DFT results

NbS (space group P-6m2) / SOGGA / theoretical band gap: 0.0 eV
HfFeIrGa (space group F-43m) / DFT (r2SCAN) (remark: doubtful: the gap is so narrow that the bands may be crossed or inverted) / theoretical band gap: 0.1 eV